First-principles data

When the etch step (*O)2SiF2 + CHF3(g) → (*O)SiF3 + *OCHF2 (CHF3 breaking the Si-O back bond; once the site has reacted with 1 HF) on low-cristobalite SiO2(101) surface with 4.9 F per 100 Å² (1.63 nm² cell) is calculated with transition-state theory on HSE06-D3(BJ)//r2SCAN+rVV10 with a CCSD(T) cluster correction (remark: r2SCAN+rVV10 missed its lab check on barriers), the log10 of the rate of passage through the TS in s⁻¹ per free site from the gas-phase reactant at 1 Torr and 25 °C is -46.4, the log10 of the rate of passage through the TS in s⁻¹ per free site from the gas-phase reactant at 1 Torr and 250 °C is -25.9, the log10 of the rate of passage through the TS in s⁻¹ per free site from the gas-phase reactant at 1 Torr and 600 °C is -14.7, the log10 of the elementary-step rate constant in s⁻¹ from the adsorbed state at T = 25 °C is -38.4 and the log10 of the elementary-step rate constant in s⁻¹ from the adsorbed state at T = 250 °C is -17.0.
We ran transition-state theory on RPBE//r2SCAN+rVV10 on the etch step (*Si)2(*SiH)SiH + NH3(g) → (*Si)(*SiH)SiH(NH2) + *SiH (NH3 breaking the Si-Si back bond) on Si(100)-(2×1):H with one H on each dimer atom (1.18 nm² cell) (remark: r2SCAN+rVV10 missed its lab check on barriers; a higher saddle may lie on the way) and found that its lg(r/s⁻¹) per free surface site at 25 °C, starting from the gas at a pressure of 1 Torr is -24.6, its lg(r/s⁻¹) per free surface site at 250 °C, starting from the gas at a pressure of 1 Torr is -13.1 and its lg(r/s⁻¹) per free surface site at 600 °C, starting from the gas at a pressure of 1 Torr is -6.8.
When the reaction SiH4(g) → SiH3* + H* (dissociative adsorption) at the two atoms of one dimer (bare Si and bare Si) on clean Si(001)-(2×1) with one P substituted at the closest like top-layer site that is not bonded to the reaction site (2.36 nm² cell) is calculated with transition-state theory on rev-vdW-DF2//r2SCAN+rVV10 (remark: r2SCAN+rVV10 missed its lab check on barriers), the log rate (base 10, s⁻¹ per free site) with the gas at 1 Torr as the initial state, at 400 °C is 2.5, the log rate (base 10, s⁻¹ per free site) with the gas at 1 Torr as the initial state, at 600 °C is 2.6, the log rate (base 10, s⁻¹ per free site) with the gas at 1 Torr as the initial state, at 800 °C is 2.7, the log rate (base 10, s⁻¹ per free site) with the gas at 1 Torr as the initial state, at 1000 °C is 2.9, the log10 k_ads→TS (k in s⁻¹) at 400 °C is 9.9 and the log10 k_ads→TS (k in s⁻¹) at 600 °C is 10.3.
When the etch step (*Ge)2(*GeH)GeF + HCl(g) → (*Ge)(*GeH)GeClF + *GeH (HCl breaking the Ge-Ge back bond) on H-terminated Ge(100)-(2×1) (one H per dimer atom) (1.28 nm² cell) is calculated with transition-state theory on RPBE//r2SCAN+rVV10 (remark: r2SCAN+rVV10 missed its lab check on barriers), the log10 of the rate of passage through the TS in s⁻¹ per free site from the gas-phase reactant at 1 Torr and 25 °C is -25.7, the log10 of the rate of passage through the TS in s⁻¹ per free site from the gas-phase reactant at 1 Torr and 250 °C is -13.3 and the log10 of the rate of passage through the TS in s⁻¹ per free site from the gas-phase reactant at 1 Torr and 600 °C is -6.6.
We ran transition-state theory on r2SCAN+rVV10 on the reaction N-MoCl4* + N2H4 → N-MoCl3(NHNH2)* + HCl (co-reactant's ligand exchange; following N-H* + MoCl5 → N-MoCl4* + HCl; the grafted Mo is bonded to one N of the surface; one surface proton has also moved) on NH2/NH-terminated β-Si3N4(0001) (6.0 NH2 nm⁻², 6.0 NH nm⁻²) (1.50 nm² cell) (remark: this method missed its lab check on barriers; a lower path may exist; the products lie above the transition state; the saddle may be that of another motion) and found that its log rate (base 10, s⁻¹ per free site) with the gas at 1 Torr as the initial state, at 200 °C is 0.7, its log rate (base 10, s⁻¹ per free site) with the gas at 1 Torr as the initial state, at 300 °C is 0.9, its log rate (base 10, s⁻¹ per free site) with the gas at 1 Torr as the initial state, at 400 °C is 1.1, its log10 k_ads→TS (k in s⁻¹) at 100 °C is -0.9, its log10 k_ads→TS (k in s⁻¹) at 200 °C is 2.0 and its log10 k_ads→TS (k in s⁻¹) at 300 °C is 4.0.
We ran transition-state theory on rev-vdW-DF2//r2SCAN+rVV10 on the ligand transfer F* + SiHCl(CH3)2 → Cl* + SiHF(CH3)2, which hands Cl to a top Al atom (originally bonded to 4 F and 2 O) on amorphous AlOF (1.39 nm² cell) (remark: r2SCAN+rVV10 missed its lab check on barriers; one site of one small amorphous model; the starting site has a lower form) and found that its lg(r/s⁻¹) per free surface site at 150 °C, starting from the gas at a pressure of 1 Torr is -5.8, its lg(r/s⁻¹) per free surface site at 250 °C, starting from the gas at a pressure of 1 Torr is -4.6, its lg(r/s⁻¹) per free surface site at 350 °C, starting from the gas at a pressure of 1 Torr is -3.7, its log10 k_ads→TS (s⁻¹) at 150 °C, adsorbed state as reactant is -1.3, its log10 k_ads→TS (s⁻¹) at 250 °C, adsorbed state as reactant is 1.3 and its log10 k_ads→TS (s⁻¹) at 350 °C, adsorbed state as reactant is 3.1.
When the reaction NH3(g) → NH2* + H* (dissociative adsorption; NH2 goes to the Si atom and H to the Ge atom) at the two atoms of one dimer (bare Si and bare Ge) on otherwise H-covered Si(001) with a (2×1) reconstruction (2.36 nm² cell) is calculated with transition-state theory on HSE06-D3(BJ)//r2SCAN+rVV10 (remark: r2SCAN+rVV10 missed its lab check on barriers), the log rate (base 10, s⁻¹ per free site) with the gas at 1 Torr as the initial state, at 600 °C is 4.7, the log rate (base 10, s⁻¹ per free site) with the gas at 1 Torr as the initial state, at 800 °C is 4.3, the log rate (base 10, s⁻¹ per free site) with the gas at 1 Torr as the initial state, at 1000 °C is 4.1, the log10 k_ads→TS (k in s⁻¹) at 400 °C is 5.9, the log10 k_ads→TS (k in s⁻¹) at 600 °C is 7.5 and the log10 k_ads→TS (k in s⁻¹) at 800 °C is 8.5.
We ran transition-state theory on RPBE//r2SCAN+rVV10 on the ligand transfer F* + SiCl4 → Cl* + SiFCl3, which hands Cl to a top Ga atom (originally bonded to 3 F and 2 O; already with 2 Cl in place of as many F) on fluorinated β-Ga2O3(010), with 11.6 F per nm² (1.37 nm² cell) (remark: r2SCAN+rVV10 missed its lab check on barriers; the surface is metastable, as it has a lower form) and found that its lg(r/s⁻¹) per free surface site at 150 °C, starting from the gas at a pressure of 1 Torr is -33.7, its lg(r/s⁻¹) per free surface site at 250 °C, starting from the gas at a pressure of 1 Torr is -27.1 and its lg(r/s⁻¹) per free surface site at 350 °C, starting from the gas at a pressure of 1 Torr is -22.5.